First-principles data

Q: What does harmonic transition-state theory on optB88-vdW//rev-vdW-DF2 give for the reaction Ru(acac)2(CO)2* + O* → Ru(acac)2(CO)* + CO2* on Ru(0001) precovered with 7.5 O per nm² (1.59 nm² cell, acac: acetylacetonate) (remark: the same calculation in rev-vdW-DF2 missed its lab check on clean surfaces' barriers; only an estimate, as no saddle converged; may be too fast, as any rise to the separated fragments isn't counted)?
A: The log10 of the forward rate constant in s⁻¹ at 200 °C, per site at unit coverages is -6.1, the log10 of the forward rate constant in s⁻¹ at 300 °C, per site at unit coverages is -2.8 and the log10 of the forward rate constant in s⁻¹ at 400 °C, per site at unit coverages is -0.5.

Q: What does harmonic transition-state theory on optB88-vdW//rev-vdW-DF2 give for the elementary step acac* + HCOOH* -> Hacac* + HCOO* on the Rh(100) surface (Hacac: acetylacetone (enol), acac: acetylacetonate) (remark: the same calculation in rev-vdW-DF2 missed its lab check on barriers; a lower minimum lies just before the saddle)?
A: The log10 of the forward rate constant in s⁻¹ at 200 °C, per site at unit coverages is 13.0, the log10 of the forward rate constant in s⁻¹ at 300 °C, per site at unit coverages is 13.1 and the log10 of the forward rate constant in s⁻¹ at 400 °C, per site at unit coverages is 13.1.

Q: What does harmonic transition-state theory on r2SCAN+rVV10//rev-vdW-DF2 give for the elementary step Al(CH₃)ClF* → Al(CH₃)Cl* + F* at the Al/Ru-terminated (110) surface of RuAl (remark: the same calculation in rev-vdW-DF2 missed its lab check on barriers; no saddle was found on the path; the slab's lower magnetic state isn't used)?
A: The log10(k_f/s⁻¹) at 200 °C is 7.2, the log10(k_f/s⁻¹) at 300 °C is 8.4, the log10(k_f/s⁻¹) at 400 °C is 9.3 and the reactive sticking coefficient at 300 °C (log10) is 0.0.

Q: What does harmonic transition-state theory on r2SCAN+rVV10//rev-vdW-DF2 give for CC(O)CCHO* + O* -> CC(O)CCO* + OH* on Ir (100) (remark: the same calculation in rev-vdW-DF2 missed its lab check on barriers; a much lower path may exist)?
A: The log10 of the forward rate constant in s⁻¹ at 200 °C, per site at unit coverages is -2.6, the log10 of the forward rate constant in s⁻¹ at 300 °C, per site at unit coverages is 0.3, the log10 of the forward rate constant in s⁻¹ at 400 °C, per site at unit coverages is 2.3 and the log10 of the site-normalized backward rate constant in s⁻¹ at unit coverages, 300 °C is 0.9.

Q: What does harmonic transition-state theory on RPBE//rev-vdW-DF2 give for the reaction HfCp(NH)Cl2* → HfCpNCl2* + H* on Hf/N-terminated HfN(100) (remark: the barrier may be too low, as DFT didn't follow the whole path)?
A: The log10(k_f/s⁻¹) at 200 °C is 3.2, the log10(k_f/s⁻¹) at 300 °C is 5.0, the log10(k_f/s⁻¹) at 400 °C is 6.3 and the log10 of the site-normalized backward rate constant in s⁻¹ at unit coverages, 300 °C is 6.9.

Q: What does harmonic transition-state theory on RPBE//rev-vdW-DF2 give for the reaction Mo((CH3)3CN)2(N(CH3)2)2* → Mo((CH3)3CN)(N(CH3)2)2* + (CH3)3CN* on Mo(321) precovered with 16.2 B per nm² (1.67 nm² cell) (remark: an adsorbed state may be short-lived; the barrier may be far too high, as the path may not begin at the reactant's lowest pose; the surface itself rearranges; only an estimate, as no saddle converged; may be too fast, as any rise to the separated fragments isn't counted)?
A: The log10(k_f/s⁻¹) at 200 °C is 1.5, the log10(k_f/s⁻¹) at 300 °C is 3.4 and the log10(k_f/s⁻¹) at 400 °C is 4.8.

Q: What does harmonic transition-state theory on r2SCAN+rVV10//rev-vdW-DF2 give for the reaction Ni(iPr-dad)2* → Ni(CH3CH(CH3)NCHCHNC(CH3)CH3)(iPr-dad)* + H* on Al/Ni-terminated NiAl(110) precovered with 8.5 H per nm² (1.64 nm² cell, iPr-dad: 1,4-diisopropyl-1,4-diazabutadiene) (remark: the same calculation in rev-vdW-DF2 missed its lab check on clean surfaces' barriers; may be too fast, as any rise to the separated fragments isn't counted)?
A: The log10(k_f/s⁻¹) at 200 °C is 8.0, the log10(k_f/s⁻¹) at 300 °C is 8.7 and the log10(k_f/s⁻¹) at 400 °C is 9.3.

Q: What does harmonic transition-state theory on rev-vdW-DF2 give for the elementary step CHCNH* → CHCN* + H* at the Co/Si-terminated (110) surface of CoSi₂ (remark: this method missed its lab check on barriers)?
A: The log10(k_f/s⁻¹) at 200 °C is 5.3, the log10(k_f/s⁻¹) at 300 °C is 6.7, the log10(k_f/s⁻¹) at 400 °C is 7.7 and the log10 of the site-normalized backward rate constant in s⁻¹ at unit coverages, 300 °C is 5.2.

Q: What does harmonic transition-state theory on optB88-vdW//rev-vdW-DF2 give for the surface reaction C2(ad) → 2 C(ad) on the (Si,Ti)-terminated Ti₅Si₃(0001) slab (remark: the same calculation in rev-vdW-DF2 missed its lab check on barriers; the program warned about an electronic state; an adsorbed atom has sunk below the surface)?
A: The log10(k_f/s⁻¹) at 200 °C is 9.8, the log10(k_f/s⁻¹) at 300 °C is 10.4, the log10(k_f/s⁻¹) at 400 °C is 10.8 and the log10 of the site-normalized backward rate constant in s⁻¹ at unit coverages, 300 °C is -21.8.

Task: estimate the harmonic transition-state theory on rev-vdW-DF2 result for the reaction CH3CNCH3* → CH3NCCH2* + H* on Al/Cu-terminated η2-CuAl(001) (axes b < c < a) (remark: this method missed its lab check on barriers).
Answer: log10(k_f/s⁻¹) at 200 °C 2.0, log10(k_f/s⁻¹) at 300 °C 3.8, log10(k_f/s⁻¹) at 400 °C 5.1 and log10 of the site-normalized backward rate constant in s⁻¹ at unit coverages, 300 °C 4.7

Q: What does harmonic transition-state theory on r2SCAN+rVV10//rev-vdW-DF2 give for CH₂* → CH* + H* on Al/Cu-terminated θ-CuAl₂(101) (remark: the same calculation in rev-vdW-DF2 missed its lab check on barriers)?
A: The log10(k_f/s⁻¹) at 200 °C is 2.3, the log10(k_f/s⁻¹) at 300 °C is 4.2, the log10(k_f/s⁻¹) at 400 °C is 5.5 and the log10 of the site-normalized backward rate constant in s⁻¹ at unit coverages, 300 °C is 5.8.

Task: estimate the harmonic transition-state theory on RPBE//rev-vdW-DF2 result for the dissociation of adsorbed MoO₂Br₂ into adsorbed MoOBr₂ and O on Cl-covered, Si-terminated tetragonal MoSi₂(112) (8.1 Cl nm⁻²) (1.24 nm² cell) (remark: the surface itself rearranges; an adsorbed state may be short-lived; the layer has a lower arrangement that the search missed; the layer rearranges into a higher form than its reference, and a lower one may exist; may include a further rebuilding of the surface; may be too fast, as any rise to the separated fragments isn't counted; the reactant is unbound in this method, so this means little).
Answer: log10(k_f/s⁻¹) at 200 °C -5.8, log10(k_f/s⁻¹) at 300 °C -2.8 and log10(k_f/s⁻¹) at 400 °C -0.7

Q: What does harmonic transition-state theory on rev-vdW-DF2 give for the reaction Mo(C6H6)* → Mo(cyclo[CCHCHCHCHCH])* + H* on Si-terminated Mo3Si(110) precovered with 17.7 Si per nm² (1.35 nm² cell) (remark: this method missed its lab check on clean surfaces' barriers; the barrier may be far too high, as the path may not begin at the reactant's lowest pose; the surface itself rearranges; the search may have missed a lower arrangement of the layer; the barrier may be too low, as DFT didn't follow the whole path)?
A: The log10(k_f/s⁻¹) at 200 °C is -3.6, the log10(k_f/s⁻¹) at 300 °C is -0.5 and the log10(k_f/s⁻¹) at 400 °C is 1.7.